- TiTaMo2(110) (P4mm), 11.1 Å thick: HISS (remark: doubtful: it includes the strain energy of another functional's geometry) surface energy 2.76 J m-2
- VPd2(100) (Immm), 4.0 Å thick: MEAM (force field) surface energy 2.17 J m-2
- ScCuSe2(11-20) (P3m1), 3.9 Å thick: HSE06 surface energy 0.37 J m-2
- Mg3La3Au2In (P-62m), (10-10) surface, 19.6 Å film: MS-B86bl (remark: doubtful: it includes the strain energy of another functional's geometry) surface energy 0.97 J m-2
- InGaBP3 (Cm), (010) surface, 7.3 Å film: LDA (remark: doubtful: it includes the strain energy of another functional's geometry) surface energy 0.81 J m-2
- Mn2Co4Ga2C (I4/mmm), (101) surface, 16.8 Å film: r2SCAN (remark: doubtful) surface energy 1.97 J m-2
- CaHf2Ir2(100) (I4/mmm), 8.8 Å thick: vdW-DF-cx (remark: doubtful: it includes the strain energy of another functional's geometry) surface energy 1.95 J m-2
- CoAg3Al3 (R3m), (11-20) surface, 7.1 Å film: PBEsol surface energy 1.21 J m-2